Computed values

When Rh₂Al₉ (space group P2₁/c, no. 14) (at 300 K) is calculated with r2SCAN, the phonon frequency below which 50% of the heat is carried for a grain size of 100 nm is 74 cm^-1 and the phonon frequency below which 90% of the heat is carried for a grain size of 100 nm is 166 cm^-1.
We ran r2SCAN on hexagonal hafnium diboride and found that its (1/ρ)(dρ/dT) at 300 K is 0.50 % per K, its resistivity ρ at T = 77 K is 0.42 μΩ-cm, its 300 K resistivity of a 8 nm line along the most conductive of the three axes is 28 μΩ-cm, its current-weighted electron mean free path at 300 K is 46 nm, its Drude scattering time τ at 300 K is 41 fs and its electronic thermal conductivity LσT at 300 K (Wiedemann–Franz) is 140 W/(m K).
We ran r2SCAN on Cs₄IrO₄ (space group C2/m, no. 12) and found that its frequency of the highest phonon mode is 695 cm^-1, its DOS-weighted average phonon frequency ωav is 199 cm^-1, its Debye temperature θD from the average phonon frequency is 383 K, its widest gap in the phonon density of states is 154 cm^-1, its zero-point vibrational energy is 37.1 meV/atom and its specific isochoric heat capacity cv at T = 298 K is 0.253 J/g·K.
We ran r2SCAN on paralstonite barium calcium carbonate and found that its maximum longitudinal piezoelectric stress coefficient is 0.02 C/m2, its maximum longitudinal piezoelectric coefficient d33* is 0.4 pC/N, its max. piezo charge constant d (shear mode) is 0.7 pC/N, its absolute value of the hydrostatic piezoelectric charge coefficient is 0.0 pC/N, its largest longitudinal piezoelectric voltage constant is 5.3 mV m/N and its square of the maximum thickness-mode electromechanical coupling factor is 0.0 %.